DFT results

| compound | space group | system | method | remark | result |
|---|---|---|---|---|---|
| SrMgLaIn | P4mm | (110) surface, 5.6 Å film | r2SCAN meta-GGA | - | DOS near EF (about ±0.2 eV) 1.055 states/eV per atom |
| Ta5Nb2Ni6 | - | (10-11) film, about 8 Å thick (on the ordered crystal's own axes), with Ti for the outermost Nb | DFT (PBEsol) | - | DOS near EF (about ±0.2 eV) 1.226 states/eV per atom; spin polarisation of the electronic states near the Fermi level 0.85 %; max. atomic spin moment ms 0.376 Bohr magnetons |
| U2Ir2In | P4/mbm | - | rVV10 | - | DOS near EF (about ±0.2 eV) 2.058 states/eV per atom; spin polarisation of the electronic states near the Fermi level 53.57 %; max. atomic spin moment ms 1.402 Bohr magnetons |
| Ti-Co-Ga compound Ti2CoGa | P4/mmm | (110) surface, 3.9 Å thick layer | r2SCAN+rVV10 | - | DOS near EF (about ±0.2 eV) 0.868 states/eV per atom |
| Ti-In-Bi compound Ti5In2Bi | I4/mmm | (100) surface, 10.4 Å thick layer | r2SCAN+rVV10 | - | DOS near EF (about ±0.2 eV) 0.947 states/eV per atom |
| La-Zn-In compound La3ZnIn2 | P-3m1 | (10-10) surface, 9.4 Å thick layer | r2SCAN+D3(BJ)+SOC | - | DOS near EF (about ±0.2 eV) 0.812 states/eV per atom |
| strontium nickel copper phosphide (Sr2NiCuP2) | P-6m2 | (11-20) surface, 4.0 Å thick layer | r2SCAN meta-GGA | - | DOS near EF (about ±0.2 eV) 0.586 states/eV per atom |
| Sn2SiGe2 | C2/m | (100) surface, 9.4 Å thick layer | r2SCAN meta-GGA | doubtful | DOS near EF (about ±0.2 eV) 0.519 states/eV per atom |
| nickel tin antimonide (Ni3Sn2Sb2) | Cm | (010) surface, 8.1 Å thick layer | HSE06 hybrid DFT | - | DOS near EF (about ±0.2 eV) 0.385 states/eV per atom |
| Fe3RhCo2 | P4/mmm | (110) surface, 4.0 Å film | HISS | - | DOS near EF (about ±0.2 eV) 0.231 states/eV per atom; spin polarisation of the electronic states near the Fermi level 28.43 %; max. atomic spin moment ms 3.487 Bohr magnetons |
| Sr2IrGa2 | C2/m | - | DFT (PBEsol) | - | DOS near EF (about ±0.2 eV) 0.617 states/eV per atom; G_VRH 18.63 GPa; aggregate Young's modulus Y (VRH) 49.44 GPa; ν (Hill average) 0.327; longitudinal wave speed cL in a polycrystal 3.269 km s⁻¹; polycrystalline transverse sound velocity 1.657 km s⁻¹ |
| Ni-Ag-Cu compound NiAgCu3 | R3m | (11-20) surface, 5.2 Å thick layer | r2SCAN+rVV10 | - | DOS near EF (about ±0.2 eV) 0.506 states/eV per atom; spin polarisation of the electronic states near the Fermi level -27.75 %; max. atomic spin moment ms 0.768 Bohr magnetons |